With r2SCAN with semicore states, we obtain for an O atom (bonded to 3 In and 1 Ga at 2.01 to 2.35 Å) in amorphous InGaZnO4 quenched at 3 K/ps (undefected host, quenched structure no. 5) (remark: such values missed their lab check; a learned potential made the glass) a quadrupole coupling C_Q of ¹⁷O of -2.21 MHz.